TaCrB3 [Cmcm] was studied in r2SCAN, where its maximum local spin magnetic moment μ_spin within a sphere equals 1.62 Bohr magnetons. Within r²SCAN+U, SrLa3Co2Ti2O12 [C222] is found to have a maximum local spin magnetic moment μ_spin within a sphere of 2.82 Bohr magnetons and a stabilization energy of the best altermagnetic state over the best competing magnetic state of -5.8 meV per magnetic atom. LaCo2GaC [Cmcm, no. 63] was studied in r2SCAN, where its maximum local spin magnetic moment μ_spin within a sphere equals 1.02 Bohr magnetons. Within r²SCAN+U, Bi2CoFeO6 [P4mm] is found to have a maximum local spin magnetic moment μ_spin within a sphere of 3.70 Bohr magnetons. Within r²SCAN+U+rVV10, KLiFeCl4 [P21, no. 4] is found to have a maximum local spin magnetic moment μ_spin within a sphere of 3.56 Bohr magnetons, an average spin splitting in the highest 1 eV of occupied states of 0.022 eV, an avg. spin splitting (CBM to CBM + 1 eV) of 0.012 eV and a stabilization energy of the best altermagnetic state over the best competing magnetic state of 0.2 meV per magnetic atom. Ca2Fe3B5 [C2] was studied in r2SCAN, where its maximum local spin magnetic moment μ_spin within a sphere equals 1.62 Bohr magnetons. Within r²SCAN+U, CoInGaO4 [Imma, no. 74] is found to have a maximum local spin magnetic moment μ_spin within a sphere of 2.63 Bohr magnetons and a stabilization energy of the best altermagnetic state over the best competing magnetic state of -6.2 meV per magnetic atom. Ti5In2Bi [I4/mmm, no. 139] was studied in r2SCAN, where its maximum local spin magnetic moment μ_spin within a sphere equals 0.74 Bohr magnetons and its stabilization energy of the best altermagnetic state over the best competing magnetic state equals -11 meV per magnetic atom. Within r2SCAN, MnCo4Ga5 [P4/mmm, no. 123] is found to have a maximum local spin magnetic moment μ_spin within a sphere of 3.18 Bohr magnetons. Within r²SCAN+rVV10, Fr2VTeSe2 [C2/m, no. 12] is found to have a maximum local spin magnetic moment μ_spin within a sphere of 0.50 Bohr magnetons. La2Y3Mg2 [Cmmm, no. 65] was studied in r2SCAN, where its maximum local spin magnetic moment μ_spin within a sphere equals 0.28 Bohr magnetons. Within r²SCAN+U, Sr2LaCu3O6 [P4/mmm, no. 123] is found to have a maximum local spin magnetic moment μ_spin within a sphere of 0.60 Bohr magnetons. Within r2SCAN, Pt2FeAl [P4/mmm, no. 123] is found to have a maximum local spin magnetic moment μ_spin within a sphere of 3.31 Bohr magnetons. Within r2SCAN, EuCd [Pm-3m, no. 221] is found to have a maximum local spin magnetic moment μ_spin within a sphere of 6.97 Bohr magnetons. ScTiIrO6 [P-31c, no. 163] was studied in r2SCAN, where its maximum local spin magnetic moment μ_spin within a sphere equals 0.75 Bohr magnetons. Mo2FePt [P4/mmm] was studied in r2SCAN, where its maximum local spin magnetic moment μ_spin within a sphere equals 2.23 Bohr magnetons. Within r2SCAN, ZrMn2C2 [P-3m1, no. 164] is found to have a maximum local spin magnetic moment μ_spin within a sphere of 1.83 Bohr magnetons. Ni2Rh7 [P-31m, no. 162] was studied in r2SCAN, where its maximum local spin magnetic moment μ_spin within a sphere equals 1.01 Bohr magnetons. FeSbO2Br [P21, no. 4] was studied in r²SCAN+U+rVV10, where its maximum local spin magnetic moment μ_spin within a sphere equals 3.43 Bohr magnetons and its stabilization energy of the best altermagnetic state over the best competing magnetic state equals -11 meV per magnetic atom. Na2LiMnH6 [Fm-3m, no. 225] was studied in r2SCAN, where its maximum local spin magnetic moment μ_spin within a sphere equals 1.56 Bohr magnetons. ZrCrP [P4/nmm, no. 129] was studied in r2SCAN, where its maximum local spin magnetic moment μ_spin within a sphere equals 2.57 Bohr magnetons. Within r2SCAN, TiCu4In [F-43m, no. 216] is found to have a maximum local spin magnetic moment μ_spin within a sphere of 0.87 Bohr magnetons. CrSb(PO4)2 [P21/m] was studied in r²SCAN+U, where its maximum local spin magnetic moment μ_spin within a sphere equals 2.41 Bohr magnetons. CoHfBr6 [P-31c] was studied in r²SCAN+U+rVV10, where its maximum local spin magnetic moment μ_spin within a sphere equals 2.67 Bohr magnetons.